According to r2SCAN, PdBa2S (R-3m) (remark: doubtful) has an orientationally averaged effective hole mass (harmonic average) of 0.477 m_e. According to LAK, PbSO3 (P21/m) (+3.6% shear strain between [010] and [100]) has an orientationally averaged effective hole mass (harmonic average) of 2.695 m_e, an elastic strain energy of 1.806 meV/atom and a shear stress σs of 1.077 GPa. At the r2SCAN level, ecandrewsite (zinc metatitanate) shows an orientationally averaged effective hole mass (harmonic average) of 1.438 m_e. According to r2SCAN, InGaB2P4 (C2) (C2 order) has an orientationally averaged effective hole mass (harmonic average) of 0.250 m_e and a ΔE vs. Amm2 order of -10.05 meV/atom. According to r2SCAN, B2PAs (I-42d) (under uniaxial strain of +1.6% in the [001] direction) has an orientationally averaged effective hole mass (harmonic average) of 0.248 m_e, an elastic strain energy of 2.944 meV/atom and a uniaxial stress (tension positive) of 4.795 GPa. At the PBEsol level, HfBi2BaO6 (R3) (remark: doubtful) shows an orientationally averaged effective hole mass (harmonic average) of 1.766 m_e. According to PBEsol+D3(BJ), C3H8ClNO4 (P21/c) (at 1 GPa) (remark: doubtful) has an orientationally averaged effective hole mass (harmonic average) of 5.629 m_e. At the OFR2 level, BaRuO4 (I41/amd) (remark: doubtful) shows an orientationally averaged effective hole mass (harmonic average) of 4.537 m_e.